Compound  Space group  Functional  Imaginary part of the dielectric constant due to interband transitions at 3 eV  Imaginary part of the dielectric constant due to interband transitions at 5 eV
Ru₅Nb₂GeB₂  P4/mbm, no. 127  DFT (r2SCAN)  24  15